First-principles data

Compound & Symmetry & System & Functional & Remark & Result \\
\hline
melt-quenched amorphous InGaZnO$_{4}$ (quench rate 3 K/ps) & - & O atom (bonded to 2 In and 2 Ga; 2.61 Å from the defect) at an O vacancy (charge 0; the missing O was bonded to 1 In and 2 Ga; nearest metals Ga at 1.7 Å, In at 1.9 Å, Ga at 2.4 Å, In at 3.3 Å and Ga at 3.4 Å) & HSE06 on r²SCAN geometries & such values missed their lab check; a learned potential made the glass & C_Q (e²qQ/h) of ¹⁷O -4.33 MHz \\
indium nitride & - & H substituting for N, charge +2, no free-carrier scattering, 1e20 defects/cm³ & r²SCAN + T-matrix and Boltzmann transport & this method missed its lab check on dopants that give free carriers; the defect's scattering is probably a little low; rough, as an atom is too loosely held to be harmonic & in-plane (⊥ c) lattice thermal conductivity at room temperature 38.6 W/(m·K); κ$_{ph}$(300 K) along c 39.8 W/(m·K) \\
gaseous SbCl2 & - & name: antimony dichloride & ωB97X-D3(BJ) & - & centre-to-ligand Sb–Cl distance 2.324 Å; Cl–Sb–Cl interatomic angle 98 deg \\
polar orthorhombic HfO$_{2}$ (space group 29) with cation-site Y at 6.25% and compensating O vacancies on 1.56% of the O sublattice & - & (001) film at -3% biaxial strain, one quasi-random Hf30Y2O63 cell, single domain, axis 1 the long one and 3 along the polarization as counted from fluorite & r²SCAN+rVV10 & functionals disagree widely & clamped-ion piezoelectric constant e33 0.64 C/m²; internal-strain contribution to the piezoelectric constant e33 -1.22 C/m² \\
baddeleyite-type hafnium oxide & - & Ti substituting for Hf complexed with an O vacancy defect, charge 0, spin 1, on the O site with 3 Hf at a mean 2.08 Å, about C1 symmetry, nucleus: Ti with 6 O at 2.04 to 2.26 Å, part of the defect and with the most spin & PBEsol on HSE06 geometries & not checked against measurements; the sign means little, as η is near 1 & nuclear quadrupole coupling constant C$_{Q}$ of ⁴⁷Ti -33.6 MHz \\
a free-standing (101) film of 4 cation layers cut from polar orthorhombic (Pca21) ZrO2 & - & polar axis c, with 3 H2O taken up on each face and 1 × (H⁺ taken off on the positive face and H⁺ added on the negative face) per 37 Å² cell & r²SCAN+rVV10 & not checked against measurements & layer-averaged cation Bader charge (cation layer 1, numbered from the positive face of the polarisation) 2.68 e; layer-averaged cation Bader charge (cation layer 2, numbered from the positive face of the polarisation) 2.68 e; layer-averaged cation Bader charge (cation layer 3, numbered from the positive face of the polarisation) 2.69 e; layer-averaged cation Bader charge (cation layer 4, numbered from the positive face of the polarisation) 2.68 e \\
TeOF(OH)$_{4}$⁻ (aq) & - & octahedral, singlet & ωB97M-V/SMD//B3LYP-D4 with 12 explicit outer waters & - & total outer-water charge (IAO) -0.19 e \\
Ag & Fm-3m & free-standing 3.05 nm thick (110) film, 21 atomic layers, 300 K, current along [1-10] & PBEsol on rescaled r²SCAN geometries & not checked against measurements & width-normalised Sharvin conductance G$_{Sh}$/W 36.1 G₀/nm; ballistic Landauer conductance per cross-sectional area G/A 0.929 ×10¹⁵ S/m²; per-area ballistic conductance ratio (G/A)/(G/A)_bulk 1.00; fraction of bulk conductivity at the same constant scattering time 0.970 \\
molybdenum vacancy in free-standing single-layer 2H-MoSe$_{2}$ & - & - & r²SCAN+rVV10 & not checked against measurements & ΔH$_{f}$(q = 0) vs bcc Mo 6.13 eV; formation energy of the neutral defect under Mo-rich conditions 6.13 eV; formation energy of the neutral defect under Se-rich conditions 4.09 eV \\
removal of one neutral chlorine atom from HfCl(NH$_{3}$)⁺ in vacuum to leave Hf(NH$_{3}$)⁺ & - & - & ωB97M-V//ωB97X-D3(BJ) & not checked against measurements; spin-contaminated & dissociation energy at 0 K 5.01 eV \\
adsorbed layer of (CH$_{3}$)$_{3}$CN on Si-terminated NbSi$_{2}$(10$\bar{1}$2) & - & 2.05 nm² cell & rev-vdW-DF2 & lies above a mixture of thinner and denser layers in rev-vdW-DF2 & work function at a coverage of 3.4 per nm² 3.58 eV; mean atoms-in-molecules (Bader) net charge per adsorbate at 3.4 per square nanometre -1.34 e \\
rutile (100) TiO$_{2}$/SiO$_{2}$ SL & - & 3 and 3 cation planes in turn, stress-free, space group P2/m, the ideal rutile cell's axes & PBEsol on r²SCAN+rVV10 geometries & not checked against measurements & mean Born effective charge Z*$_{aa}$ of O -2.38 e; mean O BEC along b -2.34 e; mean O Born charge Z* parallel to the c axis -2.95 e \\
clean Si(001)-2×1 whose outermost atomic layer is Sb & - & neutral P atom on Si's site, 2.36 nm² cell & rev-vdW-DF2//r²SCAN+rVV10 & r2SCAN+rVV10 missed its lab check; includes a rearrangement of the surface & segregation energy from the ninth to the third atomic layer (under a dimer row), negative if favourable -0.11 eV \\
ZrB2 & P6/mmm & W migration by the vacancy mechanism, on Zr's site, paired with a vacancy of Zr & RPBE on r²SCAN geometries & the same calculation in r2SCAN missed its lab check; may not be converged with the cell's size & activation energy for diffusion with a frozen-in vacancy concentration 5.93 eV \\
amorphous In-Ga-Zn-O (In:Ga:Zn = 2:1:3) & - & O atom (bonded to 1 In and 3 Zn at 1.93 to 2.11 Å), defect-free, quenched sample 2 & r²SCAN with semicore states & such values missed their lab check; a learned potential made the glass & C_Q (e²qQ/h) of ¹⁷O -2.94 MHz \\
Si$_{0.5}$Ge$_{0.5}$(100)-(2×1) with one H per dimer atom & - & etch step (*Ge)(*GeH)(*Si)SiH + HCl(g) → (*Ge)(*Si)SiHCl + *GeH2 (HCl breaking the Si-Ge dimer bond), at a site where one Si atom starts bonded to H at 1.49, Si at 2.36, Ge at 2.40, Ge at 2.45 Å, 1.22 nm² cell & r²SCAN+rVV10 & one random arrangement of the alloy & equilibrium length of the newly formed Si-Cl bond in the optimized product structure 2.07 Å; equilibrium length of the newly formed Ge-H bond in the optimized product structure 1.52 Å \\